Calculated properties

Task: estimate the DD-PBE0 on HSE06 geometries result for the V(O)–Y(Zr) center in m-ZrO2 (charge 0, spin 1/2, on the O site with 3 Zr at a mean 2.09 Å, about C1 symmetry, nucleus: Zr with 6 O at 2.04 to 2.26 Å, with the most spin) (remark: hardly checked against measurements for such a metal; the orbital term is left out, and may be large; the isotropic part lacks core polarization).
Answer: axial ⁹¹Zr hyperfine coupling b (A∥ = a + 2b) -15.2 MHz